{"compound": "ZrC", "space_group": "Fm-3m, cubic", "system": "vacancy-assisted Si migration, on Zr's site, paired with a vacancy of Zr", "method": "r2SCAN meta-GGA", "Q_B(Si, TS) from Bader charge analysis [e]": 2.71, "local magnetic moment on Si in the transition state [Bohr magnetons]": 0, "saddle-point relaxation volume [Å³]": 6.3, "closest Si-C contact in the saddle-point configuration [Å]": 1.88}
{"compound": "polar orthorhombic (Pca21) Hf0.5Zr0.5O2 with Er on 6.25% of the cation sites and compensating vacancies on 1.56% of the O sites", "system": "(001) film at 0% biaxial strain, one quasi-random Hf15Zr15Er2O63 cell, uniform polarization reversal with oxygen crossing the cation planes, through Pbcm", "method": "r2SCAN+rVV10", "remark": "this method missed its lab check; real films switch at far lower fields", "forward-switching intrinsic E_c, from the steepest gradient of the energy–polarization path [MV/cm]": 17.5, "intrinsic switching field from the maximum slope of the energy path, backward [MV/cm]": 16.3}
{"compound": "Ba-doped tetragonal (P42/nmc) Hf0.75Zr0.25O2 with Ba on 6.25% of cation sites and compensating vacancies on 3.12% of O sites", "system": "stress-free, one quasi-random Hf23Zr7Ba2O62 cell", "method": "GGA-PBEsol", "remark": "the same calculation in r2SCAN+rVV10 missed its lab check; the tetragonal cell is distorted, and is tetragonal only on average", "energy relative to the polar orthorhombic Pca2_1 phase [meV per formula unit]": -1.9}
{"compound": "oxygen at an interstitial site near the junction of orthorhombic-phase Hf0.5Zr0.5O2(100) and amorphous Al2O3", "system": "4.7 Å into the orthorhombic Hf0.5Zr0.5O2 from interface 2, bonded to 1 Hf + 2 Zr at charge 0, bonded to 2 Hf + 2 Zr at charge -2, Fermi level at the VBM of orthorhombic Hf0.5Zr0.5O2, against O2 molecules", "method": "HSE06 hybrid DFT", "remark": "one site in one model; the defect moves or rebonds away from this site; not checked against measurements", "ΔH_f (q = 0) [eV]": 1.64}
{"compound": "amorphous indium gallium oxide with an atomic In:Ga ratio of 3:1", "system": "O atom (neighbours Ga at 1.91 Å (which has 4 O), In at 2.25 Å (5 O), In at 2.26 Å (5 O), In at 2.53 Å (6 O); 3.18 Å from the defect) at an O vacancy (charge +2; the missing O was bonded to 2 In and 2 Ga; nearest metals Ga at 2.3 Å, In at 2.3 Å, Ga at 2.4 Å, In at 2.6 Å and Ga at 3.4 Å)", "method": "HSE06 ΔSCF on r2SCAN geometries", "remark": "not checked against measurements; a learned potential made the glass; includes a lasting rearrangement of the glass; without the cell's charged background, about 0.2 eV higher per unit of positive charge", "O 1s XPS binding energy shift vs. the mean over O atoms in the defect-free film [eV]": 0.81}
{"compound": "wet-chemical Ge-Si bond oxidation in SiGe (Ge(SiH3)3-SiH3 cluster) by aqueous H2O2 containing NH3", "system": "3 further explicit waters, etchant at 1 mol/L, its parts already together, multistep oxidation", "method": "ωB97M-V/SMD//B3LYP-D4", "remark": "this method missed its lab check", "Gibbs free energy change from the separated reactants to the product complex at 25 °C [kJ/mol]": -369.5}
{"compound": "amorphous phase of In-Ga-Zn-O with 1:3:6 cation stoichiometry", "system": "O atom (bonded to 2 Ga and 1 Zn; 2.97 Å from the defect) at an O vacancy with one H 3.7 Å away (charge -1; as H on metal; the missing O was bonded to 1 Ga and 3 Zn; the metals nearest to the vacant site are Ga at 1.3 Å, Ga at 1.7 Å, Zn at 2.3 Å, Zn at 3.3 Å and Zn at 3.4 Å)", "method": "r2SCAN meta-GGA", "remark": "not checked against measurements; a learned potential made the glass; metals trap two of the electrons, and in HSE06 such forms are almost never as stable as charge +1; without the cell's charged background, about 0.2 eV higher per unit of positive charge; with the core hole its sign may differ", "initial-state oxygen 1s core-electron binding energy minus its mean value in the film without defects [eV]": -0.24, "initial-state O 1s core-level binding energy shift relative to the same atom in the defect-free structure [eV]": -0.07}
{"compound": "SiFN(CH3)2(ads) → N(CH3)2(ads) + SiF(ads) on mixed-terminated (Co/Si) CoSi2(110)", "method": "harmonic transition-state theory on RPBE//rev-vdW-DF2", "remark": "the surface itself rearranges", "log10 k_fwd (s⁻¹) at 200 °C": 12.6, "log10 k_fwd (s⁻¹) at 300 °C": 12.8, "log10 k_fwd (s⁻¹) at 400 °C": 13.0}
{"compound": "a parallel bilayer of GaSe in AbbA BccB stacking", "system": "under a vertical pressure of 1 GPa, sites lettered from the bottom, anions in capitals", "method": "DFT-LDA", "remark": "not checked against measurements", "E_VBM − E_vac (top side) [eV]": -5.541, "CBM energy referenced to the top-surface vacuum level [eV]": -4.049}
{"compound": "cubic In2O3", "system": "As_O, net spin 1 μB at charge +4 and 0 μB at charge +3", "method": "r2SCAN meta-GGA", "remark": "it has rearranged away from the named sites; one charge is never the lowest (negative U)", "ΔQ (+4/+3) [amu^½ Å]": 4.39, "largest atomic displacement between the +4 and +3 charge states [Å]": 0.29}
{"compound": "amorphous phase of In-Ga-Zn-O with 2:1:2 cation stoichiometry", "system": "Ga atom (bonded to 4 O; 3.25 Å from the defect) at an O vacancy (charge +2; the missing O was bonded to 2 In and 1 Ga; nearest metals Ga at 2.0 Å, In at 2.4 Å, In at 2.4 Å, Zn at 3.1 Å and Ga at 3.3 Å)", "method": "HSE06 on r2SCAN geometries", "remark": "such values missed their lab check; a learned potential made the glass", "⁷¹Ga quadrupole coupling constant (C_Q) [MHz]": 15.0}
{"compound": "TaAl3", "space_group": "I4/mmm", "system": "D022 structure, under a constant hydrostatic tension of 2 GPa, in shear on (001) along [010], other stresses relaxed, stress and strain counted from the hydrostatic state", "method": "r2SCAN meta-GGA", "remark": "past the first instability in r2SCAN", "ρv² of the slowest elastic wave under 21% shear strain [GPa]": 18.7, "ρv² of the slowest elastic wave under 24.5% shear strain [GPa]": 9.8}
{"compound": "wurtzite AlN", "space_group": "P63mc, hexagonal", "system": "(Hf_Al–Y_Al) defect complex, charge 0, spin 1/2, about C1 symmetry, nucleus: Y with 5 N at 2.16 to 2.99 Å, part of the defect, 3.1 Å from the atom with the most spin", "method": "HSE06 hybrid DFT", "net spin within the atom's Voronoi cell [electrons]": 0.217, "spin-up minus spin-down s occupation in the atom's PAW sphere [electrons]": 0.006, "site-projected net spin of p character (PAW sphere) [electrons]": 0.073, "d contribution to the site's PAW-sphere spin magnetisation [electrons]": 0.131, "f-orbital spin population in the atom's PAW sphere [electrons]": 0.011}
{"compound": "H-covered diamond(111)", "system": "neutral Al atom on C's site, 0.88 nm² cell", "method": "r2SCAN+rVV10", "average Al–host bond length in the topmost atomic layer [Å]": 1.91, "d_mean of the Al–host bonds, Al in the 2nd atomic layer [Å]": 1.84, "average length of the Al–host bonds at a top-layer site lacking its H [Å]": 1.80}
{"compound": "α-quartz SiO2(0001) surface with a geminal silanol density of 9.7 nm⁻²", "system": "ordered monolayer of the aminosilane C10H12F5NSi (O-H* + R-SiMe2(NMe2) → O-SiMe2R* + HNMe2, R = pentafluorophenyl)", "method": "rev-vdW-DF2", "remark": "not checked against measurements; a small difference, which magnifies errors; at one density or more, includes a rearrangement of the surface", "reaction energy ΔE_r per molecule inserted into the monolayer (from 2.44 to 3.25 molecules/nm², negative if downhill) [eV]": 1.1}
{"compound": "amorphous gallium zinc oxide with an atomic Ga:Zn ratio of 5:1", "system": "Ga atom (bonded to 5 O at 1.86 to 2.10 Å), defect-free, quenched sample 4", "method": "HSE06 on r2SCAN geometries", "remark": "such values missed their lab check; a learned potential made the glass; the sign means little, as η is near 1", "⁷¹Ga quadrupole coupling constant (C_Q) [MHz]": -8.6}
{"compound": "c-Si", "system": "(Ge_Si–Pt_Si) defect complex, net spin 0 μB at charge 0 and 1 μB at charge -1", "method": "HSE06 hybrid DFT", "remark": "the spin is unsure; the pair isn't bound at some charges; such energies were too low in their lab check", "vertical transition energy for radiative electron capture, initial charge state 0 [eV]": 0.07, "vertical optical ionization energy, electron to the conduction band, initial charge state -1 [eV]": 0.35, "vertical transition energy for radiative hole capture, initial charge state -1 [eV]": 0.79, "vertical photoionization energy for hole emission from charge state 0 [eV]": 1.07}
{"compound": "C2H4 adspecies on the Al termination of Ni2Al3(10-11)", "method": "detailed balance with unit sticking on r2SCAN+rVV10//rev-vdW-DF2", "remark": "the same calculation in rev-vdW-DF2 missed its lab check on binding energies", "log10(k_des/s⁻¹) at 200 °C": -1.8, "log10(k_des/s⁻¹) at 300 °C": 1.4, "log10(k_des/s⁻¹) at 400 °C": 3.6}
{"compound": "amorphous Ga-Zn oxide (Ga:Zn = 2:1)", "system": "O atom (bonded to 1 Ga and 2 Zn at 1.83 to 1.95 Å), defect-free, quenched sample 6", "method": "r2SCAN meta-GGA", "remark": "such values missed their lab check; a learned potential made the glass", "¹⁷O quadrupolar coupling constant C_Q [MHz]": 4.06, "asymmetry parameter of the nuclear quadrupole interaction": 0.75}
{"compound": "additional Br atom in a-Ru50Ta50", "system": "mean over cells, without zero-point energy", "method": "r2SCAN meta-GGA", "remark": "not checked against measurements; a site's energy may be too low, if the glass itself settled; a most stable site has a host atom moved to another place, and a lower one may have been missed; the chain of hops may not join up in DFT; for H in metallic glasses such barriers are mostly above the measured ones; a learned potential made the glass", "E_a for diffusion [eV]": 2.66}
{"compound": "rutile GeO2", "system": "(As_Ge–H_i) defect complex, charge +1, spin 1/2, about C1 symmetry, nucleus: As with 6 O at 1.80 to 2.21 Å, part of the defect and with the most spin", "method": "DD-PBE0 on HSE06 geometries", "remark": "this charge is never the stable one; the isotropic part lacks core polarization", "⁷⁵As isotropic hfcc [MHz]": 7600, "⁷⁵As anisotropic hyperfine constant b (A∥ = a + 2b) [MHz]": 36.3}
{"compound": "TiSi2", "space_group": "Fddd, orthorhombic", "system": "Cd_Si, rich limits set by the pure elements or spontaneous vacancies, ignoring other compounds", "method": "r2SCAN meta-GGA", "remark": "not checked against measurements", "heat of solution of bulk cadmium at the Ti-rich limit [eV]": 1.51, "heat of solution of bulk cadmium at the Si-rich limit [eV]": 2.30}
{"compound": "cristobalite-like GeSe2", "space_group": "I-42d", "system": "interstitial W", "method": "G0W0 from r2SCAN + r2SCAN+rVV10 relaxation energies", "remark": "a lower state may be missing; spin-orbit coupling matters here, and is left out; less sure for a partly filled d or f shell; a charge may not be stable; not converged with the cell's size; not checked against measurements", "acceptor ionization energy (0/-) [eV]": 1.94, "charge-state transition level (3-/4-) referenced to the VBM [eV]": 2.50}
{"compound": "amorphous indium gallium oxide with an atomic In:Ga ratio of 1:2", "system": "O atom (bonded to 2 In and 1 Ga; 2.83 Å from the defect) at an O vacancy (charge 0; the missing O was bonded to 3 Ga; nearest metals Ga at 1.5 Å, Ga at 1.6 Å, Ga at 2.6 Å, In at 3.1 Å and Ga at 3.4 Å)", "method": "LAK on r2SCAN geometries", "remark": "such values missed their lab check; a learned potential made the glass", "¹⁷O quadrupolar coupling constant C_Q [MHz]": 5.20}
{"compound": "bulk fcc Cu without defects", "system": "pulled normal to (221) at 0 K with the lateral lattice held and no shear, in its smallest cell, which allows no slip, tension positive", "method": "r2SCAN meta-GGA", "normal stress σ_n (ε = 0%) [GPa]": 0.1, "normal stress σ_n (ε = 3%) [GPa]": 6.7, "normal stress σ_n (ε = 6%) [GPa]": 12.1, "normal stress σ_n (ε = 9%) [GPa]": 16.3, "normal stress σ_n (ε = 12%) [GPa]": 19.3, "normal stress σ_n (ε = 15%) [GPa]": 21.3}
{"compound": "amorphous In-Zn oxide (In:Zn = 1:2)", "system": "Zn atom (neighbours O at 1.88, 1.98 and 2.01 Å; H at 1.68 Å; nearest metal Zn at 2.88 Å; 1.68 Å from the defect) at an O vacancy with two H 4.1 and 4.2 Å away (charge 0; as two H on metals; the missing O was bonded to 4 In; the metals nearest to the vacant site are In at 2.3 Å, In at 2.6 Å, In at 2.6 Å, In at 2.8 Å and Zn at 3.0 Å)", "method": "HSE06 on r2SCAN geometries", "remark": "such values missed their lab check; a learned potential made the glass", "⁶⁷Zn NMR quadrupolar coupling parameter C_Q [MHz]": 14.8, "asymmetry parameter of the nuclear quadrupole interaction": 0.68}
{"compound": "TS of the ligand exchange InF3(g) + SiH2Cl2(g) → InHF2(g) + SiHCl2F(g)", "system": "singlet path", "method": "ωB97X-D3(BJ)", "magnitude of the imaginary vibrational frequency [cm^-1]": 66, "In–Si bond length (additional bond between the reactants) [Å]": 2.96, "Mayer bond order (MBO) of the additional In–Si bond linking the reactants": 0.16, "net Hirshfeld charge on the first reactant moiety [e]": -0.01}
{"compound": "ferroelectric orthorhombic HfO2", "system": "(N_O–Y_Hf) defect complex, in its lowest form at each charge", "method": "r2SCAN meta-GGA", "remark": "not checked against measurements", "charge-state transition level (+/0) referenced to the VBM [eV]": 1.19, "shift per unit pressure of the (+1/0) defect level measured from the valence band edge, E_T − E_V [meV/GPa]": -7, "linear pressure coefficient of E_CBM − ε(+1/0) [meV/GPa]": 18}
{"compound": "rhombohedral BaTiO3", "system": "Sc_Ti, with the pure elements as reservoirs", "method": "r2SCAN with HSE06 band edges", "remark": "not checked against measurements", "formation energy with the Fermi level at midgap [eV]": 0.27, "q minimizing the formation energy E_f(q) at E_F = E_g/2 above the VBM [e]": -1}
{"compound": "single Ir atom adsorbed on Mo(100)", "method": "transition-state theory on RPBE with PBEsol's prefactor", "remark": "the same calculation in r2SCAN+rVV10 missed its lab check on barriers; the search for paths was incomplete; a lower site may have been missed; a saddle lies slightly off the traced path; the program warned about an electronic state", "hopping rate per path in the easiest direction at 25 °C [s⁻¹]": 5.4e-06, "hopping rate per path in the easiest direction at 100 °C [s⁻¹]": 0.018, "hopping rate per path in the easiest direction at 250 °C [s⁻¹]": 190, "hopping rate per path in the easiest direction at 400 °C [s⁻¹]": 33000}
{"compound": "atomic Al adsorbed on Al-terminated θ-CuAl2(001) precovered with 8.2 F per nm²", "system": "1.83 nm² cell", "method": "RPBE//rev-vdW-DF2", "remark": "the same calculation in rev-vdW-DF2 missed its lab check on clean surfaces; the surface itself rearranges; may include a further rebuilding of the surface", "E_f vs. bulk Al [eV]": 0.68}
{"compound": "the gas-phase oxidative addition Ru(PhEt) + H2S → RuH(PhEt)(SH)", "system": "PhEt: ethylbenzene", "method": "PBE0-D3(BJ)//ωB97X-D3(BJ) (ωB97X-V for some structures)", "remark": "the same calculation in ωB97M-V missed its lab check on activation energies; spin-contaminated", "Δ‡H at 298 K (singlet PES, referenced to separated reactants) [kJ/mol]": -60.1}